First-principles data

| Crystal | Case | Method | Remark | Harmonic wavenumber of the O–H stretching mode [cm^-1] | Oxygen–hydrogen bond length [angstrom] | Q_B(H) [e] |
|---|---|---|---|---|---|---|
| interstitial H in a non-crystalline In-Ga-Zn mixed oxide (In:Ga:Zn = 2:1:3 by moles of metal) | charge -1, as a hydroxyl whose O is bonded to Zn at 2.03 Å, Zn at 2.08 Å, Zn at 2.09 Å, Zn at 2.20 Å, with the next O 1.34 Å from H | DFT (r2SCAN) | a learned potential made the glass; this method's wavenumbers just missed their lab check | 1948 | 1.059 | 0.62 |
| interstitial H in amorphous Ga2O3 | charge -1, as a hydroxyl whose O is bonded to Ga at 1.84 Å, Ga at 1.94 Å, with the next O 1.43 Å from H | DFT (r2SCAN) | a learned potential made the glass; this method's wavenumbers just missed their lab check | 2264 | 1.044 | 0.65 |
| hydrogen interstitial (H_i) in a-InGaZnO4 quenched at a rate of 3 K/ps | charge +1 (hydroxyl), O–In bond lengths 2.14 and 2.25 Å, H to next O 1.86 Å | DFT (r2SCAN) | a learned potential made the glass; this method's wavenumbers just missed their lab check | 3464 | 0.979 | 0.60 |
| interstitial H in a non-crystalline In-Ga-Zn mixed oxide (In:Ga:Zn = 4:2:3 by moles of metal) | charge -1 (hydroxyl), O–In bond lengths 2.19 and 2.19 Å, H to next O 1.93 Å | DFT (r2SCAN) | a learned potential made the glass; this method's wavenumbers just missed their lab check | 3520 | 0.975 | 0.57 |
| H_i defect in amorphous Ga-Zn oxide, cation ratio Ga:Zn = 1:5 | H in a hydroxyl, charge state q = +1, hydroxyl O attached to Ga at 1.89 Å and to Zn at 1.96 Å, next O 1.86 Å from this H | DFT (r2SCAN) | a learned potential made the glass; this method's wavenumbers just missed their lab check | 3301 | 0.988 | 0.61 |
| interstitial H in amorphous In-Ga-Zn oxide (In:Ga:Zn = 1:3:2) | charge +1, as a hydroxyl whose O is bonded to Ga at 1.93 Å, Ga at 1.94 Å, Zn at 2.15 Å, with the next O 1.55 Å from H | DFT (r2SCAN) | a learned potential made the glass; this method's wavenumbers just missed their lab check | 2864 | 1.006 | 0.62 |
| interstitial H in amorphous Ga-Zn oxide (Ga:Zn = 1:2) | charge +1, as a hydroxyl whose O is bonded to Ga at 1.97 Å, Zn at 1.98 Å, with the next O 2.01 Å from H | DFT (r2SCAN) | a learned potential made the glass; this method's wavenumbers just missed their lab check | 3499 | 0.979 | 0.60 |
| interstitial H in amorphous In-Ga oxide (In:Ga = 1:1) | charge -1, as a hydroxyl whose O is bonded to Ga at 1.91 Å, Ga at 2.03 Å, In at 2.63 Å, with the next O 1.7 Å from H | DFT (r2SCAN) | a learned potential made the glass; this method's wavenumbers just missed their lab check | 3292 | 0.985 | 0.61 |
| interstitial H in a non-crystalline In-Ga-Zn mixed oxide (In:Ga:Zn = 10:1:1 by moles of metal) | charge -1 (hydroxyl), O–In bond lengths 2.08 and 2.21 Å, H to next O 1.83 Å | DFT (r2SCAN) | a learned potential made the glass; this method's wavenumbers just missed their lab check | 3366 | 0.983 | 0.60 |
| interstitial H in amorphous In-Ga oxide (In:Ga = 1:5) | charge +1, as a hydroxyl whose O is bonded to Ga at 1.87 Å, Ga at 1.89 Å, with the next O 1.72 Å from H | DFT (r2SCAN) | a learned potential made the glass; this method's wavenumbers just missed their lab check | 3222 | 0.989 | 0.62 |
| interstitial H in a non-crystalline In-Ga-Zn mixed oxide (In:Ga:Zn = 1:3:6 by moles of metal) | charge -1, hydroxyl O bonded to Ga at 1.90 Å and Zn at 2.08 and 2.18 Å, next O at 1.69 Å from H | DFT (r2SCAN) | a learned potential made the glass; this method's wavenumbers just missed their lab check | 2959 | 1.006 | 0.63 |
| interstitial H in a non-crystalline In-Ga-Zn mixed oxide (In:Ga:Zn = 1:2:1 by moles of metal) | charge -1, hydroxyl O bonded to Ga at 1.91 and 2.01 Å and Zn at 2.41 Å, next O at 2.17 Å from H | DFT (r2SCAN) | a learned potential made the glass; this method's wavenumbers just missed their lab check | 3555 | 0.976 | 0.61 |